Calculations on As substituting for Sb (As_Sb) in AgCuSb (space group P4/nmm) (1 in 8) with HSE06 yield an electronic DOS in a window of about ±0.4 eV centered on the Fermi energy of 0.260 states/eV per atom.
Calculations on YAu3Ga2 (space group C2/m) with mBEEF yield an electronic DOS in a window of about ±0.4 eV centered on the Fermi energy of 0.332 states/eV per atom.
Calculations on a neutral Ag interstitial (Ag_i) in CaPd2Ag4 (space group I4/mmm) (28-atom cell) with PBEsol yield an electronic DOS in a window of about ±0.4 eV centered on the Fermi energy of 0.356 states/eV per atom.
With OFR2, we obtain for 1T-NbTe2 an electronic DOS in a window of about ±0.4 eV centered on the Fermi energy of 0.607 states/eV per atom.
Calculations on In substituting for Cr in NbCrN (space group P4/nmm) (1 in 8) with PBEsol yield an electronic DOS in a window of about ±0.4 eV centered on the Fermi energy of 0.474 states/eV per atom.
Calculations on a neutral P-on-B antisite (P_B) (site 5 of 6) in B6N3P2As (space group P3m1) (48-atom cell) with v2-sregTM yield an electronic DOS in a window of about ±0.4 eV centered on the Fermi energy of 0.102 states/eV per atom.
Calculations on Sc3Zr3FeBi2 (space group P-62m) with r2SCAN yield an electronic DOS in a window of about ±0.4 eV centered on the Fermi energy of 1.107 states/eV per atom.
With r2SCAN, we obtain for AgNiPd3Sn (space group R3m) an electronic DOS in a window of about ±0.4 eV centered on the Fermi energy of 0.739 states/eV per atom.
Calculations on Zr2Zn3In3 (space group Pmmm) with r2SCAN yield an electronic DOS in a window of about ±0.4 eV centered on the Fermi energy of 0.270 states/eV per atom.
Calculations on Sb substituting for W (Sb_W) in WAl12 (space group Im-3) (1 in 4) with r²SCAN+SOC yield an electronic DOS in a window of about ±0.4 eV centered on the Fermi energy of 0.310 states/eV per atom.
Calculations on LaZnIn (space group P63mc) with LDA yield an electronic DOS in a window of about ±0.4 eV centered on the Fermi energy of 0.384 states/eV per atom.
With PBEsol, we obtain for In substituting for Pd (In_Pd) in Co3Pd2 (space group P63/mmc) (25% In) an electronic DOS in a window of about ±0.4 eV centered on the Fermi energy of 1.028 states/eV per atom, a spin polarisation near the Fermi level of -64.33 %, a total magnetic moment per cell of 11.24 μ_B and a maximum local spin moment of 1.945 μ_B.